Computed values

DD-r²SCAN run on HfZrO4 [Pc], Fe on Hf's site, net spin 4 μB at charge +2 and 5 μB at charge +1, in a metastable form at charge +2 (remark: the same atoms are lower as another defect; may be a broken-symmetry spin state; the spin is unsure; such values missed their lab check) finished: vertical emission energy for radiative capture of an electron by the defect in charge state +2 = 4.25 eV
HSE run on β-Si₃N₄, Si–Mg complex (Si_N–Mg_Si), on the N site with 3 Si neighbours at a mean 1.74 Å, net spin 1 μB at charge +2 and 0 μB at charge +1, in a metastable form at charge +1 (remark: it has rearranged away from the named sites; a lower electronic state was found; such energies were too low in their lab check) finished: vertical emission energy for radiative capture of an electron by the defect in charge state +2 = 1.72 eV, vertical optical transition energy for electron ionization at q = +1 = 3.59 eV, photon energy of vertical emission on hole capture at charge +1, if radiative = 2.18 eV, vertical absorption energy for exciting a valence band electron to the defect at charge +2 = 4.05 eV